First-principles data

Formula; Symmetry; System; Theory; Remark; Threshold defect concentration (lowering the lattice thermal conductivity at 300 K by 10%) [cm⁻³]; Threshold defect concentration (lowering the lattice thermal conductivity at 300 K by 50%) [cm⁻³]
4H-silicon carbide; P6_3mc, No. 186; Ti-for-C substitution (Ti_{C}), 4H polytype, hexagonal C site, charge state +2, Ti relaxed off-center, resembling a vacancy-interstitial pair, free-carrier scattering neglected, directionally averaged; PBEsol (partly with r2SCAN force constants) + T-matrix and Boltzmann transport; "the same calculation in r2SCAN missed its lab check on dopants that give free carriers; the defect's scattering is probably a little low; from a small supercell, whose images affect the defect strongly"; 1.9e+18; 3.3e+19